Calculated properties

* adsorbate-free (111) surface of CoSi2 with Si/Co/Si as its top three atomic layers, I atom (bonded to Ti, and to Co and Si of the surface; one of 2 alike) of intact adsorbed TiI4, adsorbed at an areal density of 0.91/nm²: r2SCAN on r2SCAN+rVV10 geometries (remark: partly dissociated, with a bond stretched by over 18%; at best metastable, as a reacted form is lower) ground-state QTAIM charge of I -0.32 e, Bader atomic charge q(I) in the core-hole final state, hole charge counted 0.03 e, adsorbate's uptake of Bader electrons in response to core ionisation (overstates the charge transfer) 0.75